According to r²SCAN, Ni4GeSi3 (Pm) (remark: doubtful: it includes the strain energy of another functional's geometry) has an enthalpy of formation of -0.41 eV per atom. At the LDA level, Al3P2Sb (P3m1) shows an enthalpy of formation of -0.37 eV per atom. At the GGA-PBE level, cubic perovskite BaSnO3 (remark: doubtful: it includes the strain energy of another functional's geometry) shows an enthalpy of formation of -2.16 eV per atom. Experimentally, CsCl (α) has a formation enthalpy of -442.83 kJ/mol, or -2.2948 eV/atom (single crystal, 298.15 K, solution calorimetry). At the PBE+SOC level, NaCl-type CsCl shows an enthalpy of formation of -2.25 eV per atom. According to GGA-PBE, Zr2NbVSi4 (Pmmm) has an enthalpy of formation of -0.37 eV per atom. According to PET-OMAD-S (machine-learned potential), CsSr4 (R-3m) has an enthalpy of formation of 0.06 eV per atom. At the GGA-PBE level, VFeNiB (I-4) shows an enthalpy of formation of -0.28 eV per atom. According to optB88-vdW, MoReTe4 (P-6m2) (remark: doubtful: it includes the strain energy of another functional's geometry) has an enthalpy of formation of 0.10 eV per atom. At the GGA-PBE level, PtPdGeSi (Pmc21) (remark: doubtful: it includes the strain energy of another functional's geometry) shows an enthalpy of formation of -0.52 eV per atom. According to PET-MAD-S 1.6 (machine-learned potential), Sn2GeGa5 (P3m1) has an enthalpy of formation of 0.12 eV per atom. At the r²SCAN level, ZrWB4 (P-6m2) (remark: doubtful: it includes the strain energy of another functional's geometry) shows an enthalpy of formation of -0.50 eV per atom. At the GGA-PBE level, Sr2BiNbO6 (P4/mmm) shows an enthalpy of formation of -2.28 eV per atom. According to AM05, Te2MoO9 (P-3m1) (remark: doubtful: it includes the strain energy of another functional's geometry) has an enthalpy of formation of -1.00 eV per atom. According to SCAN, LaNbO4 (P-4m2) (remark: doubtful: it includes the strain energy of another functional's geometry) has an enthalpy of formation of -3.16 eV per atom. In the lab, SrTiO3 (Pm-3m) shows a formation enthalpy of -1672.4 kJ/mol (298 K). At the GGA-PBE level, cubic SrTiO3 (Pm-3m) shows an enthalpy of formation of -3.14 eV per atom. According to GGA-PBEsol, HfRuN2 (P4/mmm) (remark: doubtful) has an enthalpy of formation of -0.77 eV per atom.